Simulation summary

Within r²SCAN ΔSCF, Sn(Zn)–V(O) in B4 zinc oxide (charge +2, atom: Sn with 3 O at 2.06 to 2.07 Å, part of the defect) (remark: such values missed their lab check, which had only other elements) is found to have a Sn 3d core-level shift with respect to Sn_Zn in the +2 charge state of -0.88 eV, an initial-state component of the Sn 3d XPS chemical shift, referenced to tin substituting for zinc in the +2 charge state of -0.64 eV and a core-hole screening contribution to the Sn 3d binding-energy shift with respect to substitutional Sn_Zn with charge +2 of -0.24 eV.

Within r²SCAN with semicore states, an In atom (bonded to 6 O at 2.13 to 2.40 Å) in InGaZnO4 quenched into the amorphous state at 3 K ps⁻¹ (defect-free, quenched sample 1) (remark: such values missed their lab check, which had only other elements; a learned potential made the glass) is found to have a ¹¹⁵In nuclear quadrupole coupling constant (C_Q) of 160 MHz.

the third transition state in the aqueous cleavage of the Si-O bond of Si(OSiH3)2(CH3)-OSiH3 (a cluster model of a low-k organosilicate) by water (helped by H2PO4⁻) (3 further explicit waters, etchant at 1 mol/L, associative path; at this point: Si-O breaks and H transfer) was studied in ωB97M-V/SMD//B3LYP-D4, where its Si-O Wiberg bond order (bond to the leaving group) equals 0.34, its IAO charge on the central Si atom equals 1.75 e and its leaving-oxygen IAO charge equals -0.92 e.

Within r2SCAN, a Zn atom (neighbours O at 1.89, 1.94, 2.03 and 2.12 Å; nearest metal Zn at 2.99 Å) in amorphous In-Ga-Zn oxide (In:Ga:Zn = 4:2:3) (defect-free, quenched sample 3) (remark: not checked against measurements; a learned potential made the glass) is found to have a Zn 1s XPS binding energy shift (initial-state approximation) referenced to the mean of all Zn sites in the defect-free film of -0.06 eV.

Within CCSD(T)//ωB97X-D3(BJ), gaseous SiF3(OiPr) (name: trifluoro(isopropoxy)silane) (remark: not checked against measurements) is found to have a vertical ionization energy of 11.66 eV and an IE_ad of 10.58 eV.

Within r²SCAN-D4//ωB97X-D3(BJ), the gas-phase dissociation InMe2(CH2tBu) → InMe(CH2tBu) + CH3 (remark: not checked against measurements) is found to have a bond strength (BDE, 0 K) of 2.42 eV.

gaseous ZnMe(SMe) (name: (methanethiolato)(methyl)zinc) was studied in ωB97M-V//ωB97X-D3(BJ), where its E(cation, optimized) − E(cation, neutral geometry) equals -0.14 eV.

Within transition-state theory on rev-vdW-DF2//r²SCAN+rVV10 (no better than guessing on published processes), the initial uptake of tricarbonyl(trimethylenemethane)ruthenium after the inhibitor hexafluoroacetylacetone (enol) (100 Pa; a layer with a one-molecule gap in each cell wherever it stays) on bare TiN(100) versus amorphous Si3N4 with 4.3 NH2 and 4.3 NH per nm² (precursor at 10 Pa) (remark: this method missed its lab check on sticking probabilities; first steps on ideal surfaces, not a film's selectivity; one patch of a glass that a learned potential made; the limits are for a further step that takes 1 s or no time; the slab has a lower form; this approach missed its lab check on selectivity; uptake on Si3N4 may be too low; uptake on TiN(100) is rough) is found to have a lower bound of log10 of the TiN(100)-to-Si3N4 uptake-rate ratio at 150 °C of -17.6, a lower bound of log10 of the TiN(100)-to-Si3N4 uptake-rate ratio at 250 °C of -16.7, a lower bound of log10 of the TiN(100)-to-Si3N4 uptake-rate ratio at 350 °C of -16.1, an upper limit of the common logarithm of the ratio of the uptake rate on the (100) surface of TiN to that on Si3N4 at 150 °C of -6.2, an upper limit of the common logarithm of the ratio of the uptake rate on the (100) surface of TiN to that on Si3N4 at 250 °C of -2.9 and an upper limit of the common logarithm of the ratio of the uptake rate on the (100) surface of TiN to that on Si3N4 at 350 °C of -1.5.